{"formula": "interstitial O near the SiO2/Si0.5Ge0.5(001) interface, with the Si0.5Ge0.5 strained to Si", "case": "0.9 Å into the Si0.5Ge0.5 from interface 2, bonded to 2 Si at charge 0, bonded to 2 Si at charge -2", "xc": "r2SCAN meta-GGA", "remark": "one site in one model; shallow levels aren't counted; the defect moves or rebonds away from this site", "charge state stable throughout the band gap of Si0.5Ge0.5 [e]": 0.00}